First-principles data

KInAs in C2/m, monoclinic by r2SCAN+rVV10 → average K Bader charge 0.77 e, average In Bader charge 0.42 e, average As Bader charge -1.19 e
TlPb2TaO6 in C2/m by r2SCAN meta-GGA → theoretical electronic band gap 1.75 eV